Y₃Sb₂P (space group Immm); PW91 (remark: doubtful: it includes the strain energy of another functional's geometry); mixing enthalpy with respect to Fm3̄m YSb and Fm3̄m YP 48.05 meV per atom
Fe₂CoNi (space group P4/mmm), (110) facet, thickness t = 6.8 Å; LDA; N(E) within ~0.2 eV of EF 1.519 states/eV per atom; spin polarization P close to the Fermi level -8.01 %; maximum site-projected spin moment 2.576 Bohr magnetons